the ScAgTe₂(001) surface in P4̄2₁m, No. 113 (film thickness 13.7 Å) was studied in HSE06, where its E_vac − E_CBM equals 3.96 eV.